First-principles data

Calculations on an O vacancy with added NH near the interface of SiO2 on the polar faces of 4H-SiC (model 3) (0.8 Å into the amorphous SiO2 from interface 1, the Si face (0001) of 4H-SiC against SiO2) with HSE06 (remark: one site in one model; the carrier is trapped on other atoms nearby; the passivant doesn't stay bonded at the defect; its rebonding leaves an atom further out short of a bond; not checked against measurements) yield a binding energy with respect to a gas-phase NH radical, positive when bound, with charge q = -1 before and after of 4.93 eV. With HISS, we obtain for an O vacancy complexed with NH near the a-SiO2/β-Ga2O3(-201) heterointerface (distance into β-Ga2O3 from interface 1: 1.0 Å) (remark: one site in one model; not checked against measurements) a binding energy with respect to a gas-phase NH radical, positive when bound, with charge q = 0 before and after of 5.79 eV, a binding energy (positive if bound) relative to a free NH radical (Fermi level at mid-gap of β-Ga2O3) of 4.89 eV and a binding energy (positive if bound) relative to a free NH radical (Fermi level at the CBM of β-Ga2O3) of 5.79 eV. With HSE06, we obtain for an O vacancy with added NH near the interface of amorphous HfO2 on amorphous In2O3 (1.3 Å into the amorphous In2O3 from interface 1) (remark: one site in one model; a nearby site is lower; a lower state of another sort isn't counted; a lower structure may be missing; the passivant doesn't stay bonded at the defect; the defect moves or rebonds away from this site; includes a wider rearrangement of the stack; an unsure charge correction; its depth differs with its charge; not checked against measurements) an energy released on binding a free NH radical with the Fermi level at the top of the amorphous In2O3 valence band of 9.85 eV and an Eb(NH) (free-radical reference, EF at mid-gap of a-In2O3, positive if bound) of 5.78 eV.